Simulation summary

crystal  symmetry  case  method  computed minimum direct energy gap [eV]
SnCdTe2  R3m  +3% shear strain between [1-100] and [11-20]  optB88-vdW  0.475